- O vacancy in the vicinity of the a-In₃GaZn₂O₈/a-HfO₂ interface, 2.9 Å into the amorphous In3GaZn2O8 from interface 1, at a site bonded to 2 Ga + 2 In: hybrid DFT (HSE06) (remark: one site in one model; a charge may be bound only by the small cell) total spin moment in charge state +1 1 μB, d_min(Ga-In) across the vacancy, q = +1 3.25 angstrom, Hirshfeld spin population of the most spin-polarized atom, In, charge state +1 0.28 μB
- the gas-phase reaction [Al(NCO)3]2 → 2 Al(NCO)3: a collision-limit estimate on r²SCAN-D4//PBE0-D3(BJ) (remark: not checked against measurements) log10 of the upper limit to the high-pressure-limit rate constant (s⁻¹) at 200 °C -1.4, log10 of the upper limit to the high-pressure-limit rate constant (s⁻¹) at 300 °C 2.3, log10 of the upper limit to the high-pressure-limit rate constant (s⁻¹) at 400 °C 4.9
- a-InGaZnO (In:Ga:Zn = 2:1:1), Ga atom (neighbours O at 1.82, 1.85 and 1.88 Å; H at 1.69 Å; nearest metal In at 2.98 Å; 1.69 Å from the defect) at an O vacancy holding one H (charge -1; as H on metal; the missing O was bonded to 1 In and 2 Ga; nearest metals Ga at 1.8 Å, In at 2.1 Å, Ga at 2.7 Å, In at 3.2 Å and Zn at 3.3 Å): HSE06 ΔSCF on r²SCAN geometries (remark: not checked against measurements; a learned potential made the glass; it may ionize in a larger cell; metals trap two of the electrons, and in HSE06 such forms are almost never as stable as charge +1; includes a lasting rearrangement of the glass; without the cell's charged background, about 0.2 eV higher per unit of positive charge) gallium 2p core-level binding energy minus its mean value in the film without defects 0.31 eV
- zinc-blende gallium phosphide (F-43m), oxygen incorporated on the phosphorus sublattice, net spin 0 μB at charge +1 and 1 μB at charge 0: DFT (r2SCAN) (remark: other motions may carry the capture; this level is far from its measurements; such barriers missed their lab check, and real ones can be far lower) electron capture barrier from Marcus theory (initial charge state +1) 0.16 eV
- tetragonal tungsten disilicide (I4/mmm), freestanding 0.59 nm (101) film, 6 atomic layers, both faces Si-terminated and cut 0.99 Å above the next W layer, 300 K, current along [1-1-1]: PBEsol on rescaled r²SCAN geometries (remark: not checked against measurements) G_ball/W 5.67 G₀/nm, ballistic conductance normalised to cross-sectional area 0.740 ×10¹⁵ S/m², Sharvin conductance per unit area relative to the bulk value 4.41, conductivity normalised by its bulk value at the same constant τ 2.08
- Ti vacancy on Al-terminated L10 TiAl(111), ideal cut, lowest-energy termination: RPBE (remark: the same calculation in r2SCAN missed its lab check on pure metals' adatoms; its lowest form is 2 × Al vacancy plus Al on Ti's site plus Al adatom; may include the magnetism of the slab's underside; uses lower magnetic states in which it wasn't relaxed; this ideal face wouldn't be stable in equilibrium) migration barrier along [1-10] 2.09 eV, E_saddle (along [1-10], relative to the unreconstructed defect) 1.11 eV, activation energy for migration across [1-10] 2.09 eV, TS energy across [1-10] relative to the unreconstructed defect 1.11 eV
- β-Si3N4 (P63/m), interstitial Fe, in the lowest form on its migration path: DFT (r2SCAN) (remark: not checked against measurements) relaxation volume of the defect with charge 0 1.5 Å^3
- reaction Ru(dmpd)* + O* → Ru* + CH3C(CH2)CHC(CH2)(CH3)O* on Ru(10-15), dmpd: 2,4-dimethylpentadienyl: harmonic transition-state theory on r²SCAN+rVV10//rev-vdW-DF2 (remark: the same calculation in rev-vdW-DF2 missed its lab check on barriers; a much lower path may exist; an earlier saddle may be higher) 200 °C forward rate constant per site at unit coverages, log10(k/s⁻¹) -12.5, 300 °C forward rate constant per site at unit coverages, log10(k/s⁻¹) -8.1, 400 °C forward rate constant per site at unit coverages, log10(k/s⁻¹) -5.0, log₁₀(k_−1/s⁻¹), reverse step, per site with θ = 1 for each reacting adsorbate, T = 300 °C 7.0
- diamond cubic silicon (Fd-3m), iridium interstitial defect, net spin 1 μB at charge 0 and 0 μB at charge -1: HISS (remark: this method missed its lab check) (0/-) level relative to the valence band maximum 0.91 eV, (0/-) level's depth below the conduction band minimum 0.51 eV
- H-covered Al(111) (8.2 H atoms per nm² on the terrace), etch step *AlH + *H → AlH2(g) (the Al is an adatom, and takes H from the terrace), 1.10 nm² cell: r²SCAN+rVV10 (remark: not checked against measurements; the open-shell product is less sure) reaction energy with the separated products as the final state 1.72 eV, desorption energy of the product molecule 2.07 eV, ΔE_des of the volatile product from its most stable adsorbed configuration located 2.25 eV
- cubic Ni₂TiIn (Fm-3m), r2SCAN structure: DFT-PBEsol (remark: the lattice has imaginary phonons at 295 K in one or more functionals) ballistic conductance per unit area across the (001) plane 0.651 ×10¹⁵ S/m², ballistic conductance per unit area across the (110) plane 0.720 ×10¹⁵ S/m², ballistic conductance per unit area across the (111) plane 0.767 ×10¹⁵ S/m²
- Pt in place of one Al atom 5.8 Å below the Al-terminated RuAl(100) surface: rev-vdW-DF2 (remark: this method missed its lab check on pure metals) substitutional energy of Pt at the Al site (μ_Pt and μ_Al from the pure solids) 1.84 eV
- 8-cation-layer free-standing (100) slab of NaCl-type MgO (Fm-3m), in-plane lattice relaxed, with areas as cut, bare: r²SCAN+rVV10 (remark: this method missed its lab check) bulk-referenced out-of-plane strain between cation planes 1 and 2 (labeled from the surface, two-face average) -0.4 %, bulk-referenced out-of-plane strain between cation planes 2 and 3 (labeled from the surface, two-face average) 0.8 %, bulk-referenced out-of-plane strain between cation planes 3 and 4 (labeled from the surface, two-face average) 0.5 %, bulk-referenced out-of-plane strain between cation planes 4 and 5 (labeled from the surface, two-face average) 0.6 %
- amorphous HfF4, reaction Hf(C2H5)2* + F* + C2H6(g) → Hf(C2H5)3* + HF(g) at a top Hf atom (originally bonded to 6 F), 1.39 nm² cell: rev-vdW-DF2//r²SCAN+rVV10 (remark: not checked against measurements; one site of one small amorphous model) reaction energy for uptake of the ligand 2.92 eV
- B2 RhGa (Pm-3m), r2SCAN structure: DFT-PBEsol product of bulk resistivity and electron mean free path, ρ₀λ, for constant mean free path 13.9 ×10⁻¹⁶ Ω m²
- silica, Si primary knock-on atom (PKA), α-quartz structure, bonded to 4 O, 180-atom cell at 0 K, kicked along [0.5 0.5 -1 -0.51], 36° from pointing at a bonded neighbour, on a line that passes 0.7 Å from the O atom 3.4 Å ahead, one trajectory after a recoil of 39.1 eV: r²SCAN molecular dynamics E_pot(t = 3.43 fs) − E_pot(perfect crystal) 8.11 eV, E_pot(t = 4.85 fs) − E_pot(perfect crystal) 11.72 eV, E_pot(t = 7.2 fs) − E_pot(perfect crystal) 11.19 eV, E_pot(t = 10.96 fs) − E_pot(perfect crystal) 14.50 eV, E_pot(t = 16.38 fs) − E_pot(perfect crystal) 19.68 eV, E_pot(t = 24.28 fs) − E_pot(perfect crystal) 23.30 eV